DFT results

Mo5Ag3Ni2 (Cm), at 10 GPa by DFT (r2SCAN) => near-Fermi-level density of states (DOS, window half-width ≈ 0.2 eV) 0.669 states/eV per atom
WCo3 (Pm-3n), without spin polarization by v2-sregTM => near-Fermi-level density of states (DOS, window half-width ≈ 0.2 eV) 2.166 states/eV per atom
Nb2MoCu (P4/mmm) by LAK => near-Fermi-level density of states (DOS, window half-width ≈ 0.2 eV) 0.805 states/eV per atom, mean magnitude of the group velocity on the Fermi surface 3.578 10⁵ m/s
Ni5PdIn2 (I4/mmm) by DFT (r2SCAN) => near-Fermi-level density of states (DOS, window half-width ≈ 0.2 eV) 0.699 states/eV per atom, spin polarisation of the electronic states near the Fermi level -66.01 %, G_VRH 71.89 GPa, Hill-averaged Young's modulus 188.9 GPa, elastic constant C11 286.3 GPa, elastic constant C12 86.68 GPa